4H-SnS$_2$ in P6$_3$mc, hexagonal, at 1.5 GPa by DFT-LDA => average volume per atom 20.8 Å^3/atom
CdLa3O in Pm-3m, -1% uniaxial strain along [110] by r2SCAN+D3(BJ) => average volume per atom 25.7 Å^3/atom
tetragonal Hf-Mo-Ga compound HfMo$_5$Ga$_2$ in P-4m2, tetragonal by DFT (PBEsol) => B$_0$ 219 GPa
Lu2Sn in P63/mmc by SevenNet-0 (machine-learned potential) => lowest optical-branch frequency at the BZ center (negative for an imaginary mode) 23.81 cm^-1
cubic MgTe (magnesium telluride) in F-43m, cubic, +2% uniaxial strain along [110], other dimensions held by DFT (r2SCAN) => mean nearest-neighbor separation 2.811 Å, shortest Te nearest-neighbour distance 2.811 Å, first-shell Te bond distance (max.) 2.822 Å
Au2CuSbSe4 in I-42m, at 2 GPa by DFT (PBEsol) => lowest optical-branch frequency at the BZ center (negative for an imaginary mode) 17.92 cm^-1
hexagonal ReTe$_2$ (rhenium telluride) in P-6m2, hexagonal by hybrid DFT (HSE06) => D(E) averaged from about 0.2 eV below to about 0.2 eV above E$_F$ 0.475 states/eV per atom
trigonal Sr-La-Ag-Ga compound SrLaAg$_2$Ga$_2$ in P-3m1, trigonal, +2.4% uniaxial strain along [11-20], other dimensions held by DFT (PBEsol) (remark: doubtful: it relaxed to a cell whose proportions differ from the given one's by over 8%) => lowest optical-branch frequency at the BZ center (negative for an imaginary mode) 67.36 cm^-1